First-principles data

Calculations on Sn2Co4VTi [#123] with WC (remark: doubtful: it includes the strain energy of another functional's geometry) yield an energy of mixing from VCo2Sn and TiCo2Sn in the Fm-3m structure of 0.175 meV/atom.